PBEsol run on Mn2FePt3 in Pmmm (remark: not the ground state; doubtful) finished: D(E) averaged from about 0.2 eV below to about 0.2 eV above E_F = 0.937 states/eV per atom, spin polarization near E_F = -15.53 %, highest spin moment of any atom = 3.557 μ_B
LDA run on Ag₃Pd in I4/mmm, #139, -1.5% uniaxial strain parallel to [001] finished: D(E) averaged from about 0.2 eV below to about 0.2 eV above E_F = 0.282 states/eV per atom, average electron speed at the Fermi level = 10.13 10⁵ m/s, E_strained − E_unstrained = 0.572 meV per atom, uniaxial stress σ (positive in tension) = -0.760 GPa
PBE run on lutetium monotelluride in P6₃/mmc, #194 finished: D(E) averaged from about 0.2 eV below to about 0.2 eV above E_F = 0.830 states/eV per atom, average electron speed at the Fermi level = 3.874 10⁵ m/s
PBEsol run on rock-salt TaC in Fm-3m, -3% uniaxial strain along [111], other dimensions held finished: D(E) averaged from about 0.2 eV below to about 0.2 eV above E_F = 0.299 states/eV per atom, average electron speed at the Fermi level = 9.745 10⁵ m/s, E_strained − E_unstrained = 18.28 meV per atom, uniaxial stress σ (positive in tension) = -18.30 GPa
r2SCAN run on AlAs₂B in P3̄m1, #164 finished: D(E) averaged from about 0.2 eV below to about 0.2 eV above E_F = 0.333 states/eV per atom, average electron speed at the Fermi level = 9.347 10⁵ m/s
PBEsol run on rock-salt terbium monoselenide finished: D(E) averaged from about 0.2 eV below to about 0.2 eV above E_F = 3.886 states/eV per atom, average electron speed at the Fermi level = 0.733 10⁵ m/s, spin polarization near E_F = -91.74 %, highest spin moment of any atom = 5.544 μ_B [experimental value: ordered moment = 7.5 μB (for Tb, 4.2 K)]
r2SCAN+rVV10 run on 1T-titanium(IV) selenide in P3̄m1, #164, under 4.5 GPa pressure finished: D(E) averaged from about 0.2 eV below to about 0.2 eV above E_F = 0.235 states/eV per atom, average electron speed at the Fermi level = 4.012 10⁵ m/s
PBE run on Sb in Pm-3m, at 4 GPa (remark: doubtful) finished: D(E) averaged from about 0.2 eV below to about 0.2 eV above E_F = 0.459 states/eV per atom